Calculated properties

Formula, Space group, Theory, Result
Ba2ScTaSe6, R-3m, r²SCAN+rVV10, number of 5p electrons per barium atom in filled states 6.0; centre of gravity of the occupied Ba 5p states with respect to the Fermi energy -13.55 eV; number of 3d electrons per scandium atom in filled states 1.8; number of 5d electrons per tantalum atom in filled states 3.6; number of 4p electrons per selenium atom in filled states 4.9; centre of gravity of the occupied Se 4p states with respect to the Fermi energy -2.61 eV
Te2Se, P-3m1, r²SCAN+rVV10, number of 5s electrons per tellurium atom in filled states 2.0; centre of gravity of the occupied Te 5s states with respect to the Fermi energy -11.65 eV; number of 5p electrons per tellurium atom in filled states 3.8; centre of gravity of the occupied Te 5p states with respect to the Fermi energy -3.69 eV; number of 4p electrons per selenium atom in filled states 4.4; centre of gravity of the occupied Se 4p states with respect to the Fermi energy -2.95 eV
KCuScF6, C2, r²SCAN+U, number of 3p electrons per potassium atom in filled states 6.0; band center ε_3p − E_VBM of occupied K states -10.07 eV; number of 3d electrons per copper atom in filled states 9.1; band center ε_3d − E_VBM of occupied Cu states -2.71 eV; number of 3d electrons per scandium atom in filled states 1.0; band center ε_3d − E_VBM of occupied Sc states -3.19 eV
Zr2Fe2Ge2C, C2/m, DFT (r2SCAN), number of 4d electrons per zirconium atom in filled states 3.1; centre of gravity of the occupied Zr 4d states with respect to the Fermi energy -2.91 eV; number of 3d electrons per iron atom in filled states 6.7; centre of gravity of the occupied Fe 3d states with respect to the Fermi energy -3.20 eV; number of 4s electrons per germanium atom in filled states 1.3; centre of gravity of the occupied Ge 4s states with respect to the Fermi energy -9.86 eV